formula & symmetry & functional & remark & result & experiment \\
\hline
trigonal FeMg$_{3}$Ca$_{2}$As$_{4}$ & P3m1 & r²SCAN & - & site magnetic moment (max.) 3.26 μB; volume magnetization μ$_{0M}$ 0.00 T; E(lowest non-FM order) − E(FM) -111.8 meV per magnetic atom & - \\
cubic Ni$_{7}$O$_{8}$ & Fm$\bar{3}$m & r²SCAN & - & site magnetic moment (max.) 1.57 μB; volume magnetization μ$_{0M}$ 0.00 T; E(lowest non-FM order) − E(FM) -168.1 meV per magnetic atom & - \\
cubic BeMn & Pm$\bar{3}$m & r²SCAN & - & site magnetic moment (max.) 2.79 μB; volume magnetization μ$_{0M}$ 1.59 T; magnitude of the spin polarization at the Fermi level 53 %; E(lowest non-FM order) − E(FM) 53 meV per magnetic atom & - \\
alpha-MnAs & P63/mmc & r²SCAN & - & site magnetic moment (max.) 3.73 μB; volume magnetization μ$_{0M}$ 1.23 T; magnitude of the spin polarization at the Fermi level 7 %; E(lowest non-FM order) − E(FM) 75 meV per magnetic atom & ordered moment = 2.7 μB (NiAs type, powder, for Mn, 293 K, magnetic form factor extrapolated to zero scattering vector, neutron diffraction), saturation magnetisation = 1.09 T (extrapolated to 0 K) \\
MnNiZn & P-4m2 & r²SCAN & the magnetic order is undecided & site magnetic moment (max.) 3.70 μB; volume magnetization μ$_{0M}$ 1.33 T; magnitude of the spin polarization at the Fermi level 5 %; E(lowest non-FM order) − E(FM) 1 meV per magnetic atom & - \\
MnTi2Cl6 & C2/c & r2SCAN+U & - & site magnetic moment (max.) 4.47 μB; volume magnetization μ$_{0M}$ 0.00 T; E(lowest non-FM order) − E(FM) -14 meV per magnetic atom & - \\
tetragonal TlRu$_{2}$Mn$_{4}$Te$_{2}$ & I4/mmm & r²SCAN & - & site magnetic moment (max.) 3.67 μB; volume magnetization μ$_{0M}$ 0.00 T; magnitude of the spin polarization at the Fermi level 0.0 %; E(lowest non-FM order) − E(FM) -251 meV per magnetic atom & - \\
tetragonal potassium dithioferrate & I$\bar{4}$m2 & r²SCAN & - & site magnetic moment (max.) 3.43 μB; volume magnetization μ$_{0M}$ 0.00 T; E(lowest non-FM order) − E(FM) -456.9 meV per magnetic atom & KFeS2 (phase not stated): ordered moment = 2.37 μB (single crystal, for Fe, 77 K, neutron diffraction) \\
LiSrFeAs2 & P3m1 & r²SCAN & - & site magnetic moment (max.) 3.38 μB; volume magnetization μ$_{0M}$ 0.00 T; E(lowest non-FM order) − E(FM) -292 meV per magnetic atom & - \\
LaFeCrO6 & P312 & r²SCAN & - & site magnetic moment (max.) 2.11 μB; volume magnetization μ$_{0M}$ 0.11 T & - \\
tetragonal Fe$_{2}$MnSe$_{3}$ & I$\bar{4}$m2 & r²SCAN & - & site magnetic moment (max.) 4.24 μB; volume magnetization μ$_{0M}$ 0.00 T; E(lowest non-FM order) − E(FM) -245 meV per magnetic atom & - \\
MnCo3Si2 & P-3m1 & r²SCAN & - & site magnetic moment (max.) 3.18 μB; volume magnetization μ$_{0M}$ 1.08 T; magnitude of the spin polarization at the Fermi level 100 %; E(lowest non-FM order) − E(FM) 86 meV per magnetic atom & - \\
tetragonal Co$_{5}$Ta$_{3}$B$_{2}$ & P4/mbm & r²SCAN & - & site magnetic moment (max.) 1.20 μB; magnitude of the spin polarization at the Fermi level 95 % & - \\
cubic AlMnNi$_{2}$ & Fm$\bar{3}$m & r²SCAN & - & site magnetic moment (max.) 3.63 μB; volume magnetization μ$_{0M}$ 1.16 T; magnitude of the spin polarization at the Fermi level 56 %; E(lowest non-FM order) − E(FM) 48 meV per magnetic atom & - \\
tetragonal Mn$_{2}$ThSi$_{2}$ & I4/mmm & r²SCAN & - & site magnetic moment (max.) 3.35 μB; volume magnetization μ$_{0M}$ 0.00 T; magnitude of the spin polarization at the Fermi level 0.0 %; E(lowest non-FM order) − E(FM) -106 meV per magnetic atom & ordered moment = 1.75 μB (tetragonal, for Mn) \\